a-SiO2, 1.4 free OH per square nanometre, ligand transfer O* + SO2Cl2 → O-SO2Cl* + Cl*, which hands Cl to a top Si atom (originally bonded to 4 O), 1.45 nm² surface cell by ωB97M-V//r²SCAN+rVV10 with a CCSD(T) cluster correction (remark: not checked against measurements; one patch of a glass that a learned potential made; the site is in a strained three-membered ring; the surface is metastable, as it has a lower form) -> E_ads before reaction (negative = bound) -0.68 eV, reaction energy referenced to the separated reactants -1.57 eV
otherwise Cl-covered Si(001)-2×1, reaction AsH3(g) → AsH2* + H* (dissociative adsorption) at the two atoms of one dimer (bare Si and bare Si), 2.36 nm² cell by rev-vdW-DF2//r²SCAN+rVV10 (remark: not checked against measurements) -> E_ads before reaction (negative = bound) -1.05 eV, energy of reaction, from isolated reactants to product -2.43 eV
Si0.5Ge0.5(100)-(2×1), with one F on each dimer atom, etch step (*Ge)2GeF2 + HF(g) → (*Ge)GeF3 + *GeH (HF breaking the Ge-Ge back bond; once the site has reacted with 1 F2), 1.22 nm² cell by ωB97M-V//r²SCAN+rVV10 (remark: not checked against measurements; one random arrangement of the alloy) -> E_ads before reaction (negative = bound) -0.55 eV, reaction energy referenced to the separated reactants -0.07 eV